Calculated properties

crystal; space group; case; theory; remark; result
Sr2Cu2ZrSe5; C2/m, #12; neutral interstitial selenium (Se_i), 30-atom simulation cell, with respect to the elemental phases; vdW-DF2; doubtful: it includes the strain energy of another functional's geometry; defect formation enthalpy ΔH_f 2.7 eV
PdZrAs2(100) surface; P4/nmm, #129; t_film = 5.8 Å; HSE06; -; vacuum work function 4.5 eV
Sc2In2Al2GaN7; Cm; -; PBEsol; -; hole effective mass (harmonic mean over directions) 0.955 m_0
YCu2O4; C2/c; Cd substituting for Cu, 1 in 8; PBEsol; doubtful: it relaxed to a cell whose proportions differ from the given one's by over 8%; "electronic density of states near the Fermi level (within about 0.4 eV) 0.330 states/eV per atom; spin polarisation near the Fermi level 21.26 %; total spin moment per cell 2.671 μB; largest single-site spin moment (m_max) 0.355 μB"
Cd2STe; R3m, #160; -; r2SCAN0; -; "theoretical largest eigenvalue gap in the neighborhood of the Fermi level 1.610 eV; theoretical gap between the highest occupied and lowest unoccupied levels 1.610 eV"
KCaClBr2; Cmcm, #63; -; PBEsol; -; ΔE_f -2.2 eV/atom
MgZr3; Pmmn; -; PBEsol; -; ΔE_f 0.0 eV/atom
W3MoC4(11-20) surface; P-6m2, #187; t_film = 7.2 Å; r2SCAN+SOC; doubtful; electronic density of states near the Fermi level (within about 0.2 eV) 0.360 states/eV per atom